Compound & Space group & System & Theory & Remark & Result \\
\hline
strontium-doped wurtzite Zn0.67Mg0.33O (16.7% of cation sites) & - & no applied stress, one SQS realization with cell contents Zn24Mg16Sr8O48 & HSE06 on r2SCAN+rVV10 geometries & this method missed its lab check & theoretical band gap (counting any defect levels) 3.47 eV \\
amorphous Si2N2O with NH2, OH and NH surface densities of 1.7, 3.4 and 3.4 nm⁻², respectively & - & etch step (*N)(*O)2Si(NH2) + HF(g) + H2O(g) → (*N)(*O)2SiF + H2O(g) + NH3(g) (HF replacing NH2, with H2O as the proton's relay), Si site with initial bond lengths Si-O 1.63, 1.64 Å and Si-N 1.71, 1.72 Å, breaking the 1.71 Å bond, 1.18 nm² cell & transition-state theory on rev-vdW-DF2//r2SCAN+rVV10 & r2SCAN+rVV10 missed its lab check on barriers; its edge-sharing tetrahedra may be unusually reactive; one patch of a glass that a learned potential made; one site of one small amorphous model; the products lie above the transition state; the surface is metastable, as it has a lower form & base-10 logarithm of the first-order rate constant in s⁻¹ for reaction of the adsorbed reactant at 25 °C 0.1; base-10 logarithm of the first-order rate constant in s⁻¹ for reaction of the adsorbed reactant at 250 °C 5.0; base-10 logarithm of the first-order rate constant in s⁻¹ for reaction of the adsorbed reactant at 600 °C 7.5 \\
wurtzite Zn0.67Mg0.33O with Ga on 4.17% of the cation sites and compensating vacancies on 2.08% of the cation sites & - & stress-free, one quasi-random Zn29Mg16Ga2O48 cell, single domain & r2SCAN+rVV10 & - & frozen-ion piezoelectric constant e33 -0.46 C m⁻²; internal-strain contribution to the piezoelectric constant e33 1.98 C m⁻²; C33 (clamped-ion) 291 GPa \\
initially clean α-Al2O3(0001) surface with 2.9 O atoms per nm² each replaced by 2 Cl & - & reaction O(surface) + Cl2(g) → 2 Cl(surface) + 1/2 O2(g), 1.37 nm² surface cell & RPBE//r2SCAN+rVV10 & not checked against measurements; a rebuilt layer, which a real surface needn't reach & mean differential reaction energy over the range from zero to this coverage -1.09 eV \\
reaction Hf(CH3O)(MeCp)2(CH3)* → Hf(CH3O)(MeCp)(CH3)* + (MeCp)* on Hf/N-terminated HfN(100) & - & - & harmonic transition-state theory on optB88-vdW//rev-vdW-DF2 & the same calculation in rev-vdW-DF2 missed its lab check on barriers; only an estimate, as no saddle converged & log10 of the forward rate constant in s⁻¹ at 200 °C 9.9; log10 of the forward rate constant in s⁻¹ at 300 °C 10.5; log10 of the forward rate constant in s⁻¹ at 400 °C 10.9; log10 of the reverse rate coefficient in s⁻¹ per surface site at 300 °C, for unit coverages of the reacting species 1.0; base-10 logarithm of the reactive sticking coefficient at 300 °C 0.0 \\
reaction Mo(CH2CHCH2)Cp(CO)2* → Mo(CH2CCH2)Cp(CO)2* + H* on Mo(111) & - & - & r2SCAN+rVV10//rev-vdW-DF2 & this method puts whole depositions too far uphill & Δ_rE for separately adsorbed species -0.49 eV \\
a-In–Ga–Zn–O with cation ratio In:Ga:Zn = 1:4:1 & - & O atom (bonded to 2 Ga and 1 Zn; 3.84 Å from the defect) at an O vacancy holding one H (charge +1; as H on metal; the missing O was bonded to 1 In and 2 Ga; nearest metals Ga at 1.8 Å, Ga at 1.9 Å, In at 2.4 Å, Ga at 3.2 Å and Ga at 3.5 Å) & r²SCAN & such values missed their lab check; a learned potential made the glass & ¹⁷O quadrupolar coupling constant C_Q 5.15 MHz; EFG tensor asymmetry 0.78 \\
amorphous InZnO_x (In/Zn = 5/1) & - & In atom (with a share of the trapped electrons; neighbours O at 2.11, 2.18 and 2.20 Å; nearest metal Zn at 2.90 Å; 1.57 Å from the defect) at an O vacancy (charge 0; the missing O was bonded to 2 In and 2 Zn; nearest metals In at 1.6 Å, Zn at 1.9 Å, In at 2.2 Å, Zn at 2.7 Å and In at 3.8 Å) & LAK on r2SCAN geometries & such values missed their lab check, which had only other elements; a learned potential made the glass; it may ionize in a larger cell & ¹¹⁵In quadrupolar coupling constant C_Q -135 MHz; EFG tensor asymmetry 0.70 \\
amorphous GaZnO_x (Ga/Zn = 1/2) & - & O atom (bonded to 3 Ga; 2.61 Å from the defect) at interstitial H (charge -1; as H on metal; nearest metals Zn at 1.7 Å, Ga at 1.7 Å, Zn at 2.7 Å, Zn at 3.0 Å and Zn at 3.1 Å) & r²SCAN & such values missed their lab check; a learned potential made the glass; usually not the lowest form at this charge & ¹⁷O quadrupolar coupling constant C_Q 5.20 MHz; EFG tensor asymmetry 0.69 \\
N vacancy near the pseudomorphic Al0.5Ga0.5N/GaN(0001) interface & - & 1.0 Å into the Al0.5Ga0.5N from interface 1, the Ga face, (0001), of GaN against Al0.5Ga0.5N, total charge +2, reaction: H in the N vacancy → the vacancy + H on a nearby anion & r2SCAN + transition-state theory with a kT/h prefactor & one path at one site in one model; the products have a lower arrangement; not checked against measurements & log10(k_reverse [s⁻¹]) at 125 °C, incl. ZPE 5.9; log10(k_reverse [s⁻¹]) at 400 °C, incl. ZPE 9.0 \\
VN & P-6m2, no. 187 & silicon diffusing by the vacancy mechanism, replacing vanadium, with a vanadium-site vacancy as its partner & r²SCAN & a structure wasn't relaxed in its final electronic state & Bader charge of Si in the lowest-energy configuration 2.81 e; Si magnetic moment in the lowest-energy configuration 0.02 μB; ΔV_rel (ground state) 1.4 Å³; closest Si-N contact in the lowest-energy structure 1.69 Å \\
terminal O atom attached to only one Al near the a-Al2O3/monolayer MoS2 heterointerface & - & 0.9 Å into the amorphous Al2O3 from interface 2, total charge 0, reaction: O-H → bare O + H on a nearby anion & r2SCAN+rVV10 & one path at one site in one model; a route with other bond changes is lower; not checked against measurements & forward activation energy 3.65 eV; energy of the transition state relative to the final state 0.34 eV \\
the reaction Si2H6* → SiH3SiH2* + H* on Si-terminated TaSi2(10-12) precovered with 7.9 Br per nm² & - & 1.53 nm² cell & optB88-vdW//rev-vdW-DF2 & the same calculation in rev-vdW-DF2 missed its lab check on clean surfaces' barriers; the layer has a lower arrangement that the search missed; the saddle has no imaginary mode on a rigid slab; the surface itself rearranges; the layer rearranges into a higher form than its reference, and a lower one may exist; may include a further rebuilding of the surface; DFT didn't follow the whole path; it binds differently on the clean surface; the clean surface's value is doubtful & E_TS(covered) − E_TS(clean), both relative to the gas phase 1.74 eV \\
reaction Ru(chd)(CO)3* → Ru(cyclo[CH2CHCHCHCHCH])(CO)3* + H* on Ru(10-15) precovered with 5.9 O per nm² & - & 1.69 nm² cell, chd: 1,3-cyclohexadiene & optB88-vdW//rev-vdW-DF2 & the same calculation in rev-vdW-DF2 missed its lab check on clean surfaces' barriers; the layer rearranges into a higher form than its reference, and a lower one may exist; the search may have missed a lower arrangement of the layer & apparent activation barrier, referenced to the gas-phase reactant -1.20 eV \\
a-In–Ga–Zn–O with cation ratio In:Ga:Zn = 1:2:1 & - & O atom (bonded to 1 In and 2 Ga; to 1 In, 2 Ga and 1 Zn without the defect; 2.59 Å from the defect) at an O vacancy holding two H (charge +2; as one H on metal and a hydroxyl; the missing O was bonded to 2 In, 1 Ga and 1 Zn; nearest metals Zn at 2.0 Å, In at 2.2 Å, In at 2.3 Å, Ga at 2.5 Å and In at 3.4 Å) & r²SCAN & not checked against measurements; a learned potential made the glass; without the cell's charged background, about 0.2 eV higher per unit of positive charge; with the core hole its sign may differ & O 1s binding energy shift in the initial-state approximation, relative to the O mean in the pristine film 0.93 eV; initial-state chemical shift of the O 1s XPS binding energy from the same atom's defect-free value 0.32 eV \\
α-GaN & - & calcium–scandium defect pair (Ca_Ga–Sc_Ga), charge +1, spin 1, about Cs symmetry, nucleus: Sc with 4 N at 2.02 to 2.08 Å, part of the defect, 4.84 Å from the atom with the most spin & r2SCAN on HSE06 geometries & not checked against measurements & eQV_zz/h at the ⁴⁵Sc nucleus 7.64 MHz \\